First-principles data

Q: What does r²SCAN give for the Co-Al-Ga compound Co5Al3Ga3 in Imm2, orthorhombic (remark: doubtful)?
A: The energy of mixing from Co5Ga6 and Co5Al6 in the Immm structure is -5.986 meV/atom.